Simulation summary

amorphous InGaZnO4, O atom (bonded to 1 Ga and 3 Zn; 3.83 Å from the defect) at interstitial H (charge -1; as a hydroxyl; nearest metals Ga at 2.5 Å, Ga at 2.5 Å, Ga at 2.8 Å, Ga at 2.9 Å and In at 3.0 Å) by LAK on r2SCAN geometries (remark: such values missed their lab check; a learned potential made the glass; metals trap two of the electrons, and in HSE06 such forms are almost never as stable as charge +1; includes a lasting rearrangement of the glass; the sign means little, as η is near 1) => quadrupole coupling C_Q of ¹⁷O -2.78 MHz
gaseous RuOCl4, name: tetrachlorooxoruthenium by ωB97M-V//ωB97X-D3(BJ) => change in the cation's energy on relaxing from the neutral's geometry (the cation is rearranged) -0.76 eV, change in the anion's energy on relaxing from the neutral's geometry -0.70 eV
cubic Ir [Fm-3m], free-standing [111] NW (diameter 0.81 nm), 24 atoms per repeat by RPBE on rescaled r2SCAN geometries (remark: functionals differ widely on its moments) => density of states at the Fermi level 1.72 states/(eV atom)
tetragonal WSi2 [I4/mmm], free-standing [100] NW (diameter 1.65 nm), 51 atoms per repeat, as W17Si34 by r²SCAN (remark: this method missed its lab check on elements' work functions; magnetic here, unlike the bulk, perhaps spuriously) => work function 4.62 eV
CH2CHC(a) → CHCHC(a) + H(a) on the Co(0001) facet by RPBE//rev-vdW-DF2 (remark: not checked against measurements) => reaction energy (each species adsorbed separately) 0.05 eV
β-Si3N4 [P63/m], Sb_N, on the N site with 3 Si neighbours at a mean 1.74 Å, net spin 1 μB at charge -1 and 0 μB at charge -2, in a metastable form at charge -2 by r²SCAN (remark: it has rearranged away from the named sites; one charge is never the lowest (negative U)) => mass-weighted displacement ΔQ between the charge states (-1/-2) 1.98 amu^½ Å, largest displacement of an atom between the charge states (-1/-2) 0.18 Å
gas-phase EI fragmentation pathway TiF(NH3) + e⁻ → [TiF]⁺ + NH3 + 2e⁻ by ωB97M-V//ωB97X-D3(BJ) (remark: not checked against measurements; a ground state's spin is unsure) => thermochemical threshold energy at 0 K 7.69 eV
dried amorphous SiO2, with strained, exposed Si and 1.4 free OH per nm², reaction PH2(tBu) → PH2* + tBu* (opening one of the surface's Si-O bonds; PH2(tBu) = (tert-butyl)phosphine), 1.45 nm² cell, gas at 10 Pa by transition-state theory on rev-vdW-DF2//r2SCAN+rVV10 (remark: this method missed its lab check on sticking probabilities; one patch of a glass that a learned potential made; the product can fall back, so it assumes a further step that takes 1 s; the slab has a lower form; with estimated vibrations) => log10 of the net rate per site in s⁻¹, ignoring competing reactions (150 °C) -10.1, log10 of the net rate per site in s⁻¹, ignoring competing reactions (250 °C) -8.2, log10 of the net rate per site in s⁻¹, ignoring competing reactions (350 °C) -8.5, log10 of the net rate per site in s⁻¹, ignoring competing reactions (450 °C) -9.1
oxidative addition MoI4(g) + HCl(g) → MoHClI4(g) by ωB97X-D3(BJ) => activation entropy at 298 K and 1 bar (from separated reactants, singlet path) -142.2 J/(mol K), zero-point contribution to the activation enthalpy (from separated reactants, singlet path) 0.9 kJ/mol
tetragonal Pt5SnP [P4/mmm], r2SCAN structure by PBEsol + Boltzmann transport with a constant mean free path (remark: not checked against measurements; the lattice has imaginary phonons at 295 K in one or more functionals) => transverse orbital magnetoresistance Δρ/ρ (averaged over three axes, with field times mean free path at 100 T nm) 0.66 %, transverse orbital magnetoresistance Δρ/ρ (averaged over three axes, with field times mean free path at 1000 T nm) 27 %, longitudinal orbital magnetoresistance Δρ/ρ (averaged over three axes, with field times mean free path at 100 T nm) 0.34 %, longitudinal orbital magnetoresistance Δρ/ρ (averaged over three axes, with field times mean free path at 1000 T nm) 13 %
the gas-phase dissociation MoCl3Br2⁺ → MoCl3Br + Br⁺ by ωB97M-V//ωB97X-D3(BJ) (remark: not checked against measurements; a ground state's spin is unsure) => dissociation energy at 0 K 3.41 eV
amorphous multicomponent oxide with In, Ga and Zn cations in a mole ratio of 1:3:2, O atom (bonded to 3 Ga and 1 Zn; 3.44 Å from the defect) at an O vacancy holding two H (charge +2; as one H on metal and a hydroxyl; the missing O was bonded to 2 Ga and 1 Zn; nearest metals Ga at 1.7 Å, Zn at 1.9 Å, Ga at 2.5 Å, Ga at 3.1 Å and In at 3.5 Å) by r²SCAN (remark: such values missed their lab check; a learned potential made the glass) => quadrupole coupling C_Q of ¹⁷O -1.42 MHz, field-gradient asymmetry η 0.39
pristine Si(001)(2×1), band of the Si-H stretch of SiH bonded to Ge and two Si (one mode per cell) at the reacting site after the step SiH2Cl2(g) → SiHCl2* + H* (at the two atoms of one dimer (bare Si and bare Ge)), 2.4 nm² cell by rev-vdW-DF2 (remark: the product may have lower forms) => harmonic wavenumber 2085 cm-1
bare Mo(110), reaction MoOCl4 → MoOCl3* + Cl* at a full inhibitor layer of 3-hexyne (bound by hexyne → C6H9* + ½ H2; 3.3 per nm²), 1.54 nm² cell, gas at 10 Pa by transition-state theory on rev-vdW-DF2//r2SCAN+rVV10 (remark: not checked against measurements; a product has no bond to the surface, and might desorb; the adsorbed precursor is ionized, so this holds only at about one per cell; the product can fall back, so it assumes a further step that takes 1 s; with estimated vibrations) => log10 of the net rate per site in s⁻¹, ignoring competing reactions (250 °C) 2.7, log10 of the net rate per site in s⁻¹, ignoring competing reactions (400 °C) -1.0, log10 of the net rate per site in s⁻¹, ignoring competing reactions (550 °C) -3.3
hydroxylated wz-ZnO(0001) with 5.6 bridging OH per nm², reaction O-GaMe2* + H2O → O-GaMe(OH)* + CH4 (co-reactant's ligand exchange; following O-H* + GaMe3 → O-GaMe2* + CH4; the grafted Ga is bonded to one O and one OH of the surface), 1.08 nm² cell by rev-vdW-DF2//r2SCAN+rVV10 (remark: r2SCAN+rVV10 missed its lab check on barriers; the barrier may be largely the molecule's release from another site; the polar slab has an unscreened field) => activation barrier (from the adsorbed state) 1.18 eV, transition-state energy (relative to the separated reactants) 0.04 eV, reverse barrier (from the adsorbed products) 1.49 eV, overall barrier (largest rise from any state to a later one, desorption included) 1.18 eV
amorphous La2Si2O7 with one added K atom, charge +1, Fermi level at mid-gap, mean over cells' lowest sites by r²SCAN (remark: not checked against measurements; a learned potential made the glass) => solution energy (against bulk K) -1.71 eV, solution energy (against a free K atom) -2.55 eV